Compound	Case	Theory	Remark	Result
Ru at the Σ3 (112)[1-10] symmetric tilt grain boundary in bcc Mo	substituting for Mo 1.4 Å from the boundary plane, one solute atom per 0.73 nm²	r²SCAN	this method missed its lab check	impurity segregation energy with respect to the substitutional position in bulk Mo (negative = attractive) -0.43 eV
fluorine at the coincidence-lattice interface of molybdenum (110) with the nitrogen-terminated (0001) face of WC-type TaN	one solute per 1.05 nm² of interface, lattice-matched at 15:14 surface cells with a 0.4° twist, mismatch strain of 1.4% and -0.7% taken up by TaN	RPBE	not checked against measurements; an idealized interface, with no sites tried inside the TaN	segregation energy at the most stable site, relative to a substitutional site in bulk Mo (negative = favorable segregation) -1.77 eV
Ti at the coincidence boundary between Mo (110) and Ru (0001)	one solute per 1.05 nm² of interface, lattice-matched at 15:16 surface cells with a 24.7° twist, mismatch strain of 3% and 0.9% taken up by Ru	RPBE	not checked against measurements; an idealized interface, with no sites tried inside the Ru	segregation energy at the most stable site, relative to a substitutional site in bulk Mo (negative = favorable segregation) -0.07 eV
Pt at the Mo(001)/TiN(001) coincidence interface	solute occupying an Mo site 1.8 Å from the interface plane, one per 0.79 nm², surface cells matched 8:9, rotated by 45°, TiN strained -0.7% and -0.7%	r²SCAN	not checked against measurements; an idealized interface, with no sites tried inside the TiN	impurity segregation energy with respect to the substitutional position in bulk Mo (negative = attractive) -2.87 eV
In segregant at the Al-terminated Mo(110)/α-Al2O3(0001) coincidence interface	substituting on the most compressed Mo site, one solute atom per 0.77 nm², matched at 11:4 surface cells, rotated by 7.1°, Al2O3 strained by 2.4% and -3.9%	r²SCAN	not checked against measurements; an idealized interface, with no sites tried inside the Al2O3; the cell's two interfaces act on each other across the thin layer	impurity segregation energy with respect to the substitutional position in bulk Mo (negative = attractive) 0.36 eV
Ta segregant at the coincidence interface between Mo(110) and β-Si3N4(0001)	substituting on the most compressed Mo site, one solute atom per 1.05 nm², matched at 15:2 surface cells, rotated by 19.5°, Si3N4 strained by 3.6% and 1.5%	r²SCAN	not checked against measurements; an idealized interface, with no sites tried inside the Si3N4	impurity segregation energy with respect to the substitutional position in bulk Mo (negative = attractive) -0.42 eV
Mo(110)/bcc-Ta(110) (coincidence interface, interfacial solute: S)	substituting on the most compressed Mo site, one solute atom per 0.63 nm², matched at 9:8 surface cells, rotated by 19.5°, Ta strained by 1.1% and 1.1%	r²SCAN	not checked against measurements; an idealized interface, with no sites tried inside the Ta; an atom of the conductor has entered the other material	impurity segregation energy with respect to the substitutional position in bulk Mo (negative = attractive) -0.08 eV
Co at the coincidence interface of Mo(110) with O-terminated α-quartz SiO2(0001)	one solute atom per 1.19 nm², matched at 17:6 surface cells, rotated by 4.7°, SiO2 strained by -0.9% and -4.3%	r²SCAN	not checked against measurements; an idealized interface, with no sites tried inside the SiO2; the partner has distorted	segregation energy at the most stable site, relative to a substitutional site in bulk Mo (negative = favorable segregation) -0.88 eV